titanium silicide (Ti5Si3) [P63/mcm, #193], migration of the Ta interstitial by r²SCAN → magnetic moment of Ta (in the lowest state) 0.0 μB, relaxation volume (in the lowest state) 13.6 Å³, shortest Ta-Si distance (in the lowest state) 2.59 Å, shortest Ta-Ti distance (in the lowest state) 3.11 Å
Zr [P63/mmc], Ta migration by the vacancy mechanism, on Zr's site, paired with a vacancy of Zr by r²SCAN → magnetic moment of Ta (at the transition state) 0.0 μB, relaxation volume (at the transition state) -18.8 Å³, shortest Ta-Zr distance (at the transition state) 2.72 Å